crystal; system; method; remark; Zn 1s binding energy shift in the initial-state approximation, relative to the Zn mean in the pristine film [eV]; Zn 1s binding energy shift in the initial-state approximation, relative to the same atom without the defect [eV]
amorphous InGaZnO4 of low density (5.53 g/cm³); "Zn atom (bonded to 4 O; 3.42 Å from the defect) at an O vacancy (charge 0; the missing O was bonded to 2 In and 1 Zn; nearest metals In at 1.6 Å, In at 1.9 Å, Zn at 3.4 Å, Zn at 3.4 Å and Zn at 3.5 Å)"; r2SCAN; "not checked against measurements; a learned potential made the glass; with the core hole its sign may differ"; 0.33; 0.65